Within HSE06, Cd1 Pb4 S5 (space group I4) is found to have a calculated smallest direct gap of 1.562 eV.
Within HSE06@PBE, Na1 O4 Re1 (space group I4_1/a) is found to have a calculated smallest direct gap of 5.182 eV.
The (11-20) surface of Ba4 Br1 H1 N2 (space group R-3m) (10.0 Å thick film) was studied in LDA, where its calculated smallest direct gap equals 0.963 eV.
The (11-20) surface of Cs1 S2 Sc1 (space group R3m) (9.6 Å thick film) was studied in r2SCAN+rVV10+SOC, where its calculated smallest direct gap equals 2.073 eV.
Within HSE06+D3, LaTlI (space group P-3m1) is found to have a calculated smallest direct gap of 1.154 eV.
The (010) surface of ZnSnAsSb (space group Cc) (4.3 Å film) was studied in HISS+SOC, where its calculated smallest direct gap equals 1.513 eV.
Within HSE06, the (11-20) surface of Cd2Zn3S2Te3 (space group R3m) (4.2 Å film) is found to have a calculated smallest direct gap of 3.121 eV.
F6 K1 P1 (space group R-3) was studied in HSE06 (remark: doubtful), where its calculated smallest direct gap equals 9.741 eV.
Within PBEsol, the (100) surface of Cd2 Mg1 S5 Zn2 (space group Imm2) (7.9 Å thick film) is found to have a calculated smallest direct gap of 1.986 eV.
Within HSE06, the (010) surface of As1 Li2 Na1 O4 (space group Pmn2_1) (10.4 Å thick film) is found to have a calculated smallest direct gap of 5.876 eV.
Within r2SCAN, the (010) surface of ordered PbS0.75Se0.25 (space group Pmmn) (9.0 Å thick film) is found to have a calculated smallest direct gap of 1.262 eV.
Within HSE06+D3, a sheet of YFBr2 (space group Immm) (2 layers) is found to have a calculated smallest direct gap of 5.152 eV.
Within HSE06, Cd1 Hg2 Se5 Zn2 (space group R3m) is found to have a calculated smallest direct gap of 0.761 eV.
Within LDA (VWN), a nanosheet of Ge1 Se1 Sn1 Te1 (space group Pm) (thickness 1 layer) is found to have a calculated smallest direct gap of 0.781 eV.
Within PBEsol, Mg3BN3 (space group P4/mmm) is found to have a calculated smallest direct gap of 0.408 eV.
Within HSE06, the (11-20) surface of F6 Hg1 Li1 Rb1 (space group P312) (5.4 Å thick film) is found to have a calculated smallest direct gap of 1.609 eV.
Within HSE06, the (100) surface of Te3 Ti2 (space group C2/m) (18.0 Å thick film) (remark: doubtful) is found to have a calculated smallest direct gap of 0.428 eV.
Within HISS+SOC, the (100) surface of layered perovskite Sr2RuO4 (space group I4/mmm) (7.7 Å film) (remark: doubtful) is found to have a calculated smallest direct gap of 1.980 eV.
ordered Ba0.8Ca0.2Te (space group R-3m) was studied in r2SCAN+SOC, where its calculated smallest direct gap equals 2.146 eV.
Within PBEsol, the (001) surface of ScBiO3 (space group Pnma) (11.1 Å film) is found to have a calculated smallest direct gap of 2.362 eV.
The (001) surface of RbCdGeAs2 (space group P-1) (12.2 Å film) was studied in HISS, where its calculated smallest direct gap equals 1.928 eV.
Within vdW-DF3-opt2, a sheet of Hf3S4Se2 (space group P31m) (4 layers) is found to have a calculated smallest direct gap of 1.408 eV.
Within GW (G0W0@r2SCAN), Ge3SeTe2 (space group P3m1) is found to have a calculated smallest direct gap of 0.846 eV.
A sheet of TaMoSe4 (space group Cm) (2 layers) was studied in HSE06+D3(BJ), where its calculated smallest direct gap equals 0.338 eV.
CsK2Cl3 (space group Immm) was studied in r2SCAN+SOC, where its calculated smallest direct gap equals 5.465 eV.
Within HSE06, the (001) surface of Ag1 La1 Se3 Sr1 (space group P2_1/m) (9.7 Å thick film) is found to have a calculated smallest direct gap of 2.104 eV.
Within HSE06+D3, Bi3Sb3S2Te7 (space group P1) is found to have a calculated smallest direct gap of 1.166 eV.
A nanosheet of Se1 Si2 (space group Cmcm) (thickness 1 layer) was studied in HSE06, where its calculated smallest direct gap equals 0.768 eV.
The (100) surface of N3 Sc2 Y1 (space group P4/nmm) (9.8 Å thick film) was studied in MS-PBEl, where its calculated smallest direct gap equals 0.912 eV.
The (100) surface of Al2 Ca1 Se4 (space group I422) (3.7 Å thick film) was studied in GW (G0W0@r2SCAN), where its calculated smallest direct gap equals 5.626 eV.
Within LDA, BiGaSe3 (space group P21/m) is found to have a calculated smallest direct gap of 0.357 eV.
Fr2NaAsBr6 (space group Fm-3m) was studied in HSE12, where its calculated smallest direct gap equals 3.684 eV.